DFT results

Calculations on OF₂ (110) (space group Aea2) with r2SCAN+rVV10 yield an ionization potential (IP) of 8.09 eV.

With r2SCAN meta-GGA, we obtain for the (01-11) surface of SrCu2S2 (space group P-3m1) an ionization potential (IP) of 3.48 eV.

Calculations on the (311) surface of Ra2TiSnO6 (space group Fm-3m) with r2SCAN meta-GGA yield an ionization potential (IP) of 4.77 eV.

With r2SCAN meta-GGA, we obtain for BiMgSrH (102) (space group P4/nmm) an ionization potential (IP) of 3.66 eV.

In experiments on SiC (cubic, F-43m), the ionisation energy is 7 eV (photoemission threshold). With r2SCAN+rVV10, we obtain for zinc-blende SiC (110) an ionization potential (IP) of 5.70 eV.

Calculations on LiGeN (11-20) (space group R3m) with r2SCAN+rVV10 yield an ionization potential (IP) of 4.73 eV.

Calculations on AlMg₂AgS₄ (102) (space group I-42m) with r2SCAN meta-GGA yield an ionization potential (IP) of 5.85 eV.

Calculations on V₃Bi₂Cs₃O₁₂ (11-20) (space group P6₃) with r2SCAN meta-GGA yield an ionization potential (IP) of 5.51 eV.

With r2SCAN meta-GGA, we obtain for TaMnO₄ (100) (space group Cmmm) an ionization potential (IP) of 6.41 eV.

With r2SCAN+rVV10, we obtain for the (100) surface of LuScBr4Cl2 (space group C2/m) an ionization potential (IP) of 7.63 eV.

Calculations on GaZn₂SbSe₂ (010) (space group Imm2) with r2SCAN meta-GGA yield an ionization potential (IP) of 4.96 eV.

With r2SCAN meta-GGA, we obtain for AuTlS (10-1) (space group C2/m) an ionization potential (IP) of 5.00 eV.